Relaxed structures from a DFT study of N on B's site next to O on N's site in BN (P63/mmc); at the measured lattice

They can include metastable forms, forms that only their symmetry keeps from distorting, and reference structures, such as a clean host or a free molecule. Many lattices were held, and may come from another functional. Learned potentials proposed many of the starting structures, and made any amorphous part.

A supercell with the defect (83 B, 84 N and 1 O atoms, charge -1), relaxed in r2SCAN:
168
Lattice="-8.764 6.5056 -6.661 -8.764 6.5056 6.661 8.764 6.5056 -6.661" pbc="T T T"
N -0.015 11.643 -11.657
B -1.26 12.359 -11.657
N -1.249 13.805 -11.654
N -5.007 14.436 -8.602
B -5.011 11.553 -8.357
N -6.261 12.276 -8.372
N -3.761 12.272 -8.377
B -6.252 13.727 -8.436
B -3.771 13.723 -8.435
N -2.51 14.44 -8.372
B -5.017 15.867 -8.412
N -6.265 16.608 -8.395
B -6.264 9.382 -8.315
B -3.761 9.381 -8.319
B -1.258 9.381 -8.328
B 1.248 9.381 -8.344
B 3.752 9.379 -8.337
N -5.012 10.104 -8.326
N -2.509 10.104 -8.325
N -0.005 10.104 -8.338
N 2.499 10.104 -8.344
B -0.007 11.55 -8.336
B -2.513 11.552 -8.342
N -1.258 12.272 -8.337
B -1.262 13.719 -8.339
N -5.269 14.674 -5.886
N -6.286 13.866 -5.199
N -5.094 15.945 -5.179
B -7.533 14.539 -5.083
N -7.558 15.986 -5.108
B -6.298 16.694 -5.078
N -6.283 5.13 -4.962
N -3.787 5.059 -4.96
N -1.278 5.058 -4.997
N 1.24 5.08 -5.009
N 3.748 5.099 -5.01
N 6.252 5.119 -5.002
B -5.018 5.821 -4.967
B -2.537 5.782 -4.977
B -0.023 5.787 -5.009
B 2.493 5.811 -5.017
B 5 5.832 -5.011
B -7.522 5.859 -4.975
N -2.516 7.243 -4.987
N -0.006 7.236 -5.018
N -7.509 7.309 -4.976
N -5.01 7.28 -4.974
N 2.502 7.254 -5.031
N 5.01 7.276 -5.023
B -8.757 8.032 -4.983
B -6.25 8.028 -4.979
B -3.757 7.993 -4.982
B -1.257 7.958 -5.01
B 1.249 7.965 -5.027
B 3.755 7.987 -5.02
B 6.261 8.009 -5.005
N -3.745 9.445 -4.983
N -1.238 9.404 -5.022
N 1.263 9.411 -5.03
N 3.765 9.432 -5.028
N -8.745 9.48 -4.976
N -6.238 9.483 -4.985
B -2.481 10.137 -5
B 0.015 10.129 -5.023
B 2.513 10.145 -5.026
B -10.005 10.186 -4.983
B -7.487 10.221 -4.971
B -4.982 10.215 -4.975
N -10.004 11.628 -4.977
N -2.457 11.572 -4.956
N 0.031 11.574 -5.016
N -7.477 11.669 -4.967
B -1.212 12.296 -4.971
B -8.746 12.362 -4.97
B -6.207 12.444 -5.019
N -1.213 13.738 -4.962
N -8.778 13.804 -4.963
B -10.023 14.519 -4.975
N -10.036 15.967 -4.995
B -8.787 16.7 -5.03
N -4.957 11.672 -4.939
B -3.677 12.328 -4.781
B -2.475 14.424 -4.781
O -3.546 13.646 -4.42
N -3.76 3.599 -1.658
N 1.25 3.601 -1.655
B -6.265 5.043 -1.68
B -3.76 5.043 -1.669
B -1.253 5.046 -1.662
B 1.253 5.049 -1.675
N -7.517 5.767 -1.673
N -5.012 5.767 -1.671
N -2.507 5.768 -1.664
N -0.002 5.769 -1.678
B -7.518 7.212 -1.665
B -5.012 7.212 -1.666
B -2.506 7.213 -1.666
B 0.003 7.215 -1.695
N -8.769 7.936 -1.662
N -6.265 7.936 -1.662
N -3.76 7.936 -1.66
N -1.255 7.936 -1.675
N 1.25 7.936 -1.741
B -11.277 9.377 -1.685
B -8.77 9.381 -1.66
B -6.266 9.382 -1.658
B -3.76 9.382 -1.655
B -1.255 9.382 -1.671
B 1.252 9.379 -1.714
N -12.528 10.097 -1.691
N -10.022 10.103 -1.661
N -7.517 10.105 -1.658
N -5.013 10.104 -1.651
N -2.509 10.105 -1.654
N -0.005 10.105 -1.685
B -15.028 11.542 -1.683
B -12.527 11.54 -1.662
B -10.021 11.548 -1.657
B -0.005 11.549 -1.664
B -7.516 11.552 -1.662
N -13.777 12.27 -1.665
N -11.274 12.269 -1.653
N -8.769 12.273 -1.66
N -6.265 12.273 -1.654
B -13.777 13.714 -1.654
B -11.274 13.715 -1.654
B -8.768 13.718 -1.67
B -6.262 13.72 -1.671
N -15.028 14.44 -1.651
N -12.525 14.439 -1.653
N -10.022 14.44 -1.662
N -7.517 14.442 -1.676
B -2.508 2.877 -1.644
B -0.002 2.878 -1.645
N -1.254 3.601 -1.647
B -5.013 11.552 -1.648
B -2.51 11.551 -1.641
N -3.761 12.273 -1.631
N -1.257 12.274 -1.644
B -3.763 13.721 -1.647
B -1.257 13.72 -1.633
N -5.013 14.442 -1.645
N -2.507 14.444 -1.623
N -6.243 5.086 1.639
B -7.492 5.804 1.641
N -7.495 7.25 1.642
N -2.495 2.948 1.661
B -3.749 3.659 1.651
N -3.745 5.104 1.66
B -4.997 5.819 1.653
B -2.494 5.836 1.677
N -5.003 7.266 1.659
N -2.507 7.281 1.682
B -8.748 7.969 1.659
B -6.254 7.983 1.653
B -3.757 7.998 1.671
N -11.304 9.361 1.731
N -8.776 9.412 1.672
N -6.267 9.429 1.658
N -3.765 9.445 1.669
B -12.59 10.076 1.658
B -10.057 10.107 1.683
B -7.527 10.142 1.661
B -5.018 10.16 1.66
B -2.516 10.178 1.667
N -7.517 5.766 4.998
B -7.516 7.21 5.012
N -8.767 7.937 5.021
